Computed values

Crystal, Space group, Case, Method, Mean initial-state Te 3d5/2 core-level binding energy [eV], Largest initial-state Te 3d5/2 core-level shift between any two sites [eV]
Cs3Cu2Zn2Te7, C2/m, element: Te, "r2SCAN, initial state alone", 571.50, 1.64